Crystal	Symmetry	Case	Method	Result
monoclinic ZrO2	P21/c	Co on Zr's site	HSE06	(-/2+) transition level above the valence band 0.83 eV; (-/2+) transition level below the conduction band 4.37 eV; (2-/-) double acceptor level above the valence band 1.93 eV; (2-/-) double acceptor level below the conduction band 3.28 eV
AgLa3O6	P2/m	La on the Ag site (La_Ag), chemical potentials set by the host's decomposition products	r2SCAN with HSE06 band edges	charge-state +3 formation energy (E_F at the VB maximum) -1.15 eV; charge-state +2 formation energy (E_F at the VB maximum) -0.58 eV; charge-state 0 formation energy (E_F at the VB maximum) 1.07 eV; charge-state -1 formation energy (E_F at the VB maximum) 3.68 eV
(112) CuAu-I ordered In0.5Ga0.5As surface	P-4m2	top layer As, then InGa	r2SCAN+rVV10	theoretical band gap at the surface 0.35 eV
LaSc0.625V0.375O3	Pnma	random substitutional alloy	r2SCAN+U	ΔH_f -3.67 eV atom⁻¹